DFT results

When an unsupported orthorhombic GeO2(001) film (α-PbO2 type, Pbcn, 6 cation layers) (indexed on a 4.3 × 5.3 × 4.8 Å cell, 2×1 cell, with 2 HF taken up on each face per 46 Å² cell) is calculated with LDA on r2SCAN+rVV10 geometries (remark: not checked against measurements; sensitive to the arrangement of H), the absolute electrostatic potential energy difference between the vacuum regions on either side of the slab is 0.00 eV. When the entrance-channel complex of the gas-phase Pt(CH2CHCH2)2 + BH3 → PtH(CH2CHCH2) + BH2CH2CHCH2 exchange reaction (singlet) is calculated with ωB97X-D3(BJ), the entropy minus the summed entropies of the isolated reactants, all at 1 bar and 298 K is -138.6 J/(mol K), the Pt–B bond length (additional bond between the reactants) is 2.42 Å, the Mayer bond index of the additional Pt–B bond joining the two reactants is 0.37 and the Hirshfeld group charge Q of the atoms originating from the first reactant is 0.31 e. We ran RPBE//rev-vdW-DF2 on CH3NC(CH3)NCH2 on Ru(10-15) with 17.7 preadsorbed Si atoms per nm² (1.35 nm² cell) (remark: the same calculation in rev-vdW-DF2 missed its lab check on clean surfaces; an adsorbed state may be short-lived; the layer is metastable) and found that its energy of adsorption (negative = exothermic) is -2.20 eV and its adsorption energy penalty vs. the clean surface (positive = weaker binding) is 0.12 eV. When an O atom (bonded to 2 In and 2 Ga; 2.65 Å from the defect) at an O vacancy (charge 0; the missing O was bonded to 3 In and 1 Ga; nearest metals Ga at 1.5 Å, In at 2.0 Å, In at 2.4 Å, In at 2.5 Å and Ga at 3.5 Å) in indium gallium oxide (amorphous, 1 In per 1 Ga) is calculated with LAK on r2SCAN geometries (remark: such values missed their lab check; a learned potential made the glass), the oxygen-17 quadrupolar coupling C_Q is 4.09 MHz. We ran r2SCAN+rVV10 on a V_O defect in the vicinity of the interface between a-Al2O3 and the (001) surface of SnO (3.8 Å into the amorphous Al2O3 from interface 2, at a site bonded to 3 Al) (remark: one site in one model; a nearby site is lower; a lower state of another sort isn't counted; not converged with the cell's size; a lower structure may be missing; the same calculation in HSE06 missed its lab check) and found that its effective correlation energy U_eff at charge state +1 is 0.83 eV. We ran RPBE//rev-vdW-DF2 on CHCHCH adsorbed on Ni-terminated δ-Ni2Si(100) (axes b < a < c) precovered with 15.3 Si per nm² (1.05 nm² cell) (remark: the same calculation in rev-vdW-DF2 missed its lab check on clean surfaces) and found that its formation energy ΔEf with respect to gaseous CH4 and H2 is 3.96 eV and its adsorption energy penalty vs. the clean surface (positive = weaker binding) is -0.21 eV. We ran r2SCAN on r2SCAN+rVV10 geometries on an N atom (bonded to 3 Si, and to Ti of the surface) of intact adsorbed trisilylamine on hydroxylated anatase TiO2(001), with 4.7 terminal OH per nm² (coverage 0.78 per nm²) (remark: the real surface's full reconstruction is left out) and found that its atoms-in-molecules (AIM) charge on N in the ground state is -2.23 e, its Bader atomic charge q(N) in the core-hole final state, hole charge counted is -1.72 e and its Bader electron gain ΔN of the adsorbate in response to core ionization (overestimates the transferred charge) is 0.24. We ran harmonic transition-state theory on rev-vdW-DF2 on splitting of Pt(C2H4)F5* into co-products PtF5* and C2H4* on the (111) face of platinum (remark: this method missed its lab check on barriers) and found that its decadic logarithm of the forward rate coefficient in s⁻¹ at 200 °C is 0.6, its decadic logarithm of the forward rate coefficient in s⁻¹ at 300 °C is 3.2, its decadic logarithm of the forward rate coefficient in s⁻¹ at 400 °C is 5.0 and its base-10 logarithm of the per-site reverse rate constant in s⁻¹ at 300 °C and unit coverages is -0.7.